First-principles data

4H-SiC, Co substituting for C (Co$_{C}$), 4H polytype, quasi-cubic (k) C site, charge -1, Co relaxed off the site, like an interstitial beside a vacancy by DFT-PBEsol (remark: from a small supercell, whose images affect the defect strongly) => cobalt–silicon separation for the 4th to 5th nearest Si atoms in the combined coordination environment of Co and its original site 2.39 Å, k$_{stretch}$(Co–Si) for the 4th–5th closest Si to Co among those adjacent to it or to its initial site 2.7 eV/Å², Co–Si distance (6th nearest Si among the neighbors of Co and of its original site) 2.41 Å, Co–Si stretching force constant for the 6th nearest Si among the neighbors of Co and of its initial site 2.2 eV/Å², Co–Si distance (7th nearest Si among the neighbors of Co and of its original site) 3.48 Å, Co–Si stretching force constant for the 7th nearest Si among the neighbors of Co and of its initial site 0.4 eV/Å²